compound	space group	system	functional	result
tetragonal ordered Cd0.5Zn0.5Te	P-4m2, no. 115	-	bond-order (force field)	lowest optical-branch frequency at the BZ center (negative for an imaginary mode) 89.47 cm-1
Ag2HBr	P4/nmm	-	PBE	volume 19.8 Å³ per atom
orthorhombic CsLaSi4	Pmmm, no. 47	-	LDA	D(E) averaged from about 0.2 eV below to about 0.2 eV above EF 0.320 states/eV per atom
trigonal GeSi3C3Sn	P3m1, no. 156	at 1 GPa	rev-vdW-DF2	unit-cell parameter a 3.209 Å; c-axis length 25.30 Å; ρ 4.585 g/cm³; mean nearest-neighbour distance 1.998 Å; minimum first-shell distance around Sn 2.049 Å; maximum first-shell bond length around tin 2.264 Å